Simulation summary

* AuBr in #141: PBEsol elastic stiffness constant C<sub>44</sub> -0.80 GPa
* Ti<sub>4</sub>TaC<sub>4</sub> in #87: GFN1-xTB (tight binding) elastic stiffness constant C<sub>44</sub> 109.3 GPa, ν<sub>H</sub> 0.273, polycrystalline longitudinal sound velocity 7.471 km/s, speed of sound (shear waves, polycrystal) 4.178 km/s, Θ<sub>D</sub> (elastic) 638.7 K
* MgCd<sub>2</sub>S<sub>3</sub> in #164: PET-OMAD-S (machine-learned potential) elastic stiffness constant C<sub>44</sub> 40.93 GPa, ν<sub>H</sub> 0.282, polycrystalline longitudinal sound velocity 5.090 km/s, speed of sound (shear waves, polycrystal) 2.804 km/s, Θ<sub>D</sub> (elastic) 348.8 K
* TiV2Ru in F-43m: PBEsol elastic stiffness constant C<sub>44</sub> 50.12 GPa, intraband plasma frequency ω<sub>p</sub> (isotropic average) 6.476 eV, direction-averaged ρλ 5.748 10⁻¹⁶ Ω m², ν<sub>H</sub> 0.361, polycrystalline longitudinal sound velocity 6.261 km/s, speed of sound (shear waves, polycrystal) 2.921 km/s
* TaRhCoCu in #216: PBEsol elastic stiffness constant C<sub>44</sub> 123.8 GPa, ν<sub>H</sub> 0.408
* Y<sub>2</sub>AsTe in #166: PET-MAD-S 1.6 (machine-learned potential) elastic stiffness constant C<sub>44</sub> 46.05 GPa, ν<sub>H</sub> 0.242, polycrystalline longitudinal sound velocity 4.336 km/s, speed of sound (shear waves, polycrystal) 2.530 km/s, Θ<sub>D</sub> (elastic) 278.1 K
* Pt2CuIn in I4/mmm: PET-OMAD-S (machine-learned potential) elastic stiffness constant C<sub>44</sub> 67.73 GPa, ν<sub>H</sub> 0.362, polycrystalline longitudinal sound velocity 4.082 km/s, speed of sound (shear waves, polycrystal) 1.899 km/s, Θ<sub>D</sub> (elastic) 257.3 K
* Li<sub>2</sub>CdPbBr<sub>6</sub> in #146: PET-OMat-S (machine-learned potential) elastic stiffness constant C<sub>44</sub> 7.88 GPa, ν<sub>H</sub> 0.338, polycrystalline longitudinal sound velocity 2.625 km/s, speed of sound (shear waves, polycrystal) 1.298 km/s, Θ<sub>D</sub> (elastic) 141.4 K